Computed values

r2SCAN with half a core hole gives an O atom (neighbours Ga at 1.92 Å (which has 4 O), Zn at 1.96 Å (4 O), Zn at 2.07 Å (4 O), Zn at 2.08 Å (4 O); 2.9 Å from the defect) at an O vacancy (charge +2; the missing O was bonded to 2 In and 2 Zn; nearest metals In at 2.4 Å, Zn at 2.4 Å, In at 2.4 Å, Zn at 2.5 Å and Zn at 3.2 Å) in a-InGaZnO4 (cooling rate 270 K/ps) (remark: such values missed their lab check; a learned potential made the glass) an O K-edge XAS onset shift vs. the same atom in the defect-free structure of 0.38 eV and a centre-of-gravity shift of the O K-edge absorption spectrum with respect to the same atom in the defect-free cell of -0.14 eV.
r2SCAN with a full core hole predicts that an O atom (of a hydroxyl; neighbours Ga at 1.91 Å (which has 4 O), Ga at 1.97 Å (5 O); H at 0.999 Å; 1.0 Å from the defect) at interstitial H (charge +1; as a hydroxyl; nearest metals Ga at 2.3 Å, Ga at 2.4 Å, Ga at 2.5 Å, In at 3.1 Å and In at 3.2 Å) in amorphous In-Ga oxide (In:Ga = 1:5) (remark: such values missed their lab check; a learned potential made the glass) has an O K-edge XAS onset shift vs. the same atom in the defect-free structure of 1.99 eV and a centre-of-gravity shift of the O K-edge absorption spectrum with respect to the same atom in the defect-free cell of 1.16 eV.